Simulation summary

Calculations on orthorhombic ScPdAl3 (Pnma) with r2SCAN meta-GGA yield an absorptive part of the interband relative permittivity at 0.5 eV of 84, an absorptive part of the interband relative permittivity at 0.75 eV of 47, an absorptive part of the interband relative permittivity at 1 eV of 32, an absorptive part of the interband relative permittivity at 1.25 eV of 24, an absorptive part of the interband relative permittivity at 1.5 eV of 25 and an absorptive part of the interband relative permittivity at 2 eV of 19.
Calculations on Ag2Al3 (P1) with r2SCAN meta-GGA yield a CIELAB lightness of 90, a CIE a* of 1, a b* value of 1 and a chroma C* of 2.
Calculations on monoclinic Y6SnSb2Te3 (C2/m) with r²SCAN+rVV10 yield an avg. Im ε_inter for λ from 800 to 2500 nm of 2.9.
With r2SCAN meta-GGA, we obtain for orthorhombic Pd3PtCu2 (Cmmm) an absorptive part of the interband relative permittivity at 3 eV of 10 and an absorptive part of the interband relative permittivity at 5 eV of 4.9.